First-principles data

## Pb₂ScTaS₆ (C2/m), +1% uniaxial strain parallel to [100]
GGA-PBE results
volume per atom: 23.2 Å3/atom